Computed values

| formula | space group | case | functional | remark | result |
|---|---|---|---|---|---|
| Sr3W2O9 | C2/c, #15 | gallium at an interstitial site (Ga_i) | r²SCAN, against HSE06's band edges | - | depth ΔE of the deepest defect level from the closer of Ec and Ev 0.96 eV |
| Ag2CdSiSe3S | Cm, #8 | arsenic incorporated on the selenium sublattice (As_Se) | r²SCAN+rVV10, against HSE06's band edges | - | depth ΔE of the deepest defect level from the closer of Ec and Ev 0.61 eV; donor level below the CBM 1.29 eV; dopant acceptor level above the VBM 0.91 eV |
| C5H4O2N4 | P-1, #2 | boron incorporated on the carbon sublattice (B_C) | r²SCAN+rVV10, against HSE06's band edges | - | depth ΔE of the deepest defect level from the closer of Ec and Ev 1.15 eV; donor level below the CBM 2.06 eV; dopant acceptor level above the VBM 2.01 eV |
| 12R-PbI2 | - | hydrogen at an interstitial site (H_i) | r²SCAN+rVV10, against HSE06's band edges | - | depth ΔE of the deepest defect level from the closer of Ec and Ev 1.44 eV; donor level below the CBM 1.44 eV; acceptor transition level relative to the valence band maximum 1.50 eV; formation energy of interstitial H⁺ with the Fermi level at the valence band maximum 0.63 eV |
| Al2Mo3O12 | Pbcn, #60 | niobium incorporated on the molybdenum sublattice (Nb_Mo) | r²SCAN, against HSE06's band edges | - | depth ΔE of the deepest defect level from the closer of Ec and Ev 1.89 eV; acceptor transition level relative to the valence band maximum 1.89 eV |
| ZnAl2GeN4 | I-42m, #121 | copper at an interstitial site (Cu_i) | r²SCAN, against HSE06's band edges | - | depth ΔE of the deepest defect level from the closer of Ec and Ev 0.53 eV |
| C2N2Se | Cmce, #64 | arsenic incorporated on the selenium sublattice (As_Se) | r²SCAN+rVV10, against HSE06's band edges | - | depth ΔE of the deepest defect level from the closer of Ec and Ev 2.08 eV; donor level below the CBM 4.53 eV; acceptor transition level relative to the valence band maximum 2.75 eV; classical energy barrier to non-radiative capture at the defect 5.65 eV; E_peak of the acceptor emission 2.48 eV |
| InAl3As4 | P-43m | Cu on Al's site | r²SCAN, against HSE06's band edges | - | depth ΔE of the deepest defect level from the closer of Ec and Ev 1.00 eV; peak emission energy Eem of the defect 0.85 eV; classical energy barrier to non-radiative capture at the defect 1.20 eV |
| Cu2CdGeTe3Se | Cm, #8 | nickel incorporated on the copper sublattice (Ni_Cu) | r²SCAN+rVV10, against HSE06's band edges | - | depth ΔE of the deepest defect level from the closer of Ec and Ev 0.26 eV; donor level below the CBM 0.38 eV; classical energy barrier to non-radiative capture at the defect 0.30 eV; E_peak of the acceptor emission 0.31 eV |
| SrCaMgP2 | Cmc21 | interstitial H | r²SCAN+rVV10, against HSE06's band edges | - | depth ΔE of the deepest defect level from the closer of Ec and Ev 0.80 eV; donor level below the CBM 0.80 eV; acceptor transition level relative to the valence band maximum 0.96 eV; formation energy of interstitial H⁺ with the Fermi level at the valence band maximum 0.27 eV |
| 2H-WS2 | P6_3/mmc, #194 | chlorine incorporated on the sulfur sublattice (Cl_S) | r²SCAN+rVV10, against HSE06's band edges | - | depth ΔE of the deepest defect level from the closer of Ec and Ev 0.46 eV; ionisation energy ΔED of the chlorine donor 0.46 eV; acceptor transition level relative to the valence band maximum 1.52 eV |
| Ag3Sn2Si3P6 | I-43m, #217 | palladium incorporated on the silver sublattice (Pd_Ag) | a hydrogen-like model (on r²SCAN+rVV10's band mass) | a hydrogen-like estimate | depth ΔE of the deepest defect level from the closer of Ec and Ev 0.03 eV; dopant acceptor level above the VBM 0.03 eV |